Computed values

DFT (r2SCAN) run on Ta4GaSi (space group I422) finished: shear modulus = 131 GPa, Young's modulus = 327 GPa
DFT (r2SCAN) run on Ca5Ga2As6 (space group Pbam, orthorhombic) finished: shear modulus = 37 GPa, Young's modulus = 91 GPa
DFT (r2SCAN) run on Ti3N2 (space group R-3c, rhombohedral) finished: shear modulus = 143 GPa, Young's modulus = 359 GPa
DFT (r2SCAN) run on KAuGa (space group P2_13, cubic) finished: shear modulus = 6 GPa, Young's modulus = 16 GPa
r2SCAN+rVV10 run on Ti5CuBi3 (space group P6_3/mcm, hexagonal) finished: shear modulus = 66 GPa, Young's modulus = 166 GPa
DFT (r2SCAN) run on Zr5Sn3C (space group P6_3/mcm, hexagonal) finished: shear modulus = 77 GPa, Young's modulus = 190 GPa
DFT (r2SCAN) run on Ti6AlGe (space group P-6m2, hexagonal) finished: shear modulus = 39 GPa, Young's modulus = 105 GPa
DFT (r2SCAN) run on InGaAl2O6 (space group C2/c, monoclinic) finished: shear modulus = 66 GPa, Young's modulus = 168 GPa
DFT (r2SCAN) run on Co2Ru3Ga3 (space group R3m) finished: shear modulus = 79 GPa, Young's modulus = 209 GPa
DFT (r2SCAN) run on CdGa2O4 (space group Pnma, orthorhombic) finished: shear modulus = 82 GPa, Young's modulus = 217 GPa
DFT (r2SCAN) run on MgNi2Sn (space group Fm-3m, cubic) finished: shear modulus = 55 GPa, Young's modulus = 145 GPa
DFT (r2SCAN) run on ZrFe6Ga6 (space group Immm) finished: shear modulus = 77 GPa, Young's modulus = 195 GPa
DFT (r2SCAN) run on NaCl-type ScC finished: shear modulus = 77 GPa, Young's modulus = 198 GPa
DFT (r2SCAN) run on Mg3WO6 (space group P2_1/c, monoclinic) finished: shear modulus = 89 GPa, Young's modulus = 225 GPa
r2SCAN+rVV10 run on La2SnTe (space group C2/c) finished: shear modulus = 29 GPa, Young's modulus = 73 GPa
DFT (r2SCAN) run on NiTaO4 (space group I4_1md, tetragonal) finished: shear modulus = 95 GPa, Young's modulus = 246 GPa